| Formula | Symmetry | Case | Functional | Nearest-neighbor distance of Ta in bulk, q = 0 [angstrom] | Löwdin atomic charge on Ta in the bulk (q = 0) [e] | Hirshfeld-projected atomic moment of tantalum in the bulk for defect charge 0 [μB] | Defect-induced volume change upon relaxation in the bulk, charge 0 [Å3] |
|---|---|---|---|---|---|---|---|
| silicon | Fd-3m | interstitial Ta at the Frank partial of interstitial type, Burgers vector 1/3⟨111⟩, line along ⟨110⟩, fault plane (111), core structure: 5/7 ring, with every atom fourfold, one defect per 15.4 Å of line | r2SCAN | 2.45 | 0.03 | 0.33 | 6.5 |